First-principles data

We ran revTPSS on Cd4SeTe3 (P3m1, no. 156) (remark: doubtful: it includes the strain energy of another functional's geometry) and found that its formation energy from the elements is -0.39 eV/atom.